First-principles data

Formula & Case & Functional & Remark & Nearest-neighbor Ti-Se distance (charge state +4) [Å] & Nearest-neighbor Ti-Se distance (charge state +3) [Å] & Nearest-neighbor Ti-Se distance (charge state +2) [Å] & Nearest-neighbor Ti-Se distance (charge state -1) [Å] \\
\hline
orthorhombic Sb2Se3 & point defect Ti_{i} & DD-RSH-CAM & this charge state isn't settled & 2.38 & 2.46 & 2.58 & 2.40 \\